First-principles data

- amorphous SiO2 with a surface F coverage of 4.1 nm⁻², etch step (*O)2SiF2 + CHF3(g) → (*O)SiF3 + *OCHF2 (CHF3 breaking the Si-O back bond), Si site with initial bond lengths Si-F 1.56, 1.58 Å and Si-O 1.60, 1.61 Å, breaking the 1.61 Å bond, 1.45 nm² cell: r2SCAN+rVV10 (remark: one patch of a glass that a learned potential made; one site of one small amorphous model; the surface is metastable, as it has a lower form) Si-F distance at the transition state (a bond that the reaction forms) 1.75 Å, O-C distance at the transition state (a bond that the reaction forms) 2.56 Å, F-C distance at the transition state (a bond that the reaction breaks) 2.24 Å, Si-O distance at the transition state (a bond that the reaction breaks) 1.70 Å
- the aqueous cleavage of the Si-O bond of Si(CH3)3-OH (a cluster model of a low-k organosilicate) by HF, 3 further explicit waters, etchant at 1 mol/L, direct path with no adduct: ωB97M-V/SMD//B3LYP-D4 (remark: this method missed its lab check) Gibbs energy barrier at 25 °C (largest rise from the reactants or any minimum reached first) 97.5 kJ/mol, log10 of the Eyring rate per bond in s⁻¹ (25 °C, 1 mol/L of etchant) -4.3, log10 of the second-order Eyring rate constant per bond in L mol⁻¹ s⁻¹ (25 °C, dilute limit) -4.3
- a 4-layer stack of MoSe2 in AbA BcB CaC AbA stacking, sites lettered from the bottom, anions in capitals, doped by two symmetric gates, carriers at 300 K, atoms held fixed, steps are vacuum above minus below, each extrapolated to the plane midway between the outermost atoms: LDA (remark: the same calculation in r2SCAN+rVV10 missed its lab check) electrostatic potential step with 3×10¹³ electrons per cm² -75.0 mV
- amorphous In-Zn oxide (In:Zn = 1:1), In atom (bonded to 6 O at 2.05 to 2.60 Å), defect-free, quenched sample 1: HSE06 on r2SCAN geometries (remark: such values missed their lab check, which had only other elements; a learned potential made the glass; the sign means little, as η is near 1) quadrupole coupling C_Q of ¹¹⁵In 318 MHz